Simulation summary

According to PBEsol, neutral antisite magnesium on the barium sublattice in Ba₂MgAg₇ (space group P4̄m2) (30-atom cell, from the pure elements) has a defect formation energy of 1.5 eV.
At the r2SCAN+SOC level, a neutral scandium vacancy in ScSnO₂ (space group R3̄m) (28-atom cell, from the pure elements) (remark: doubtful: it includes the strain energy of another functional's geometry) shows a defect formation energy of 8.6 eV.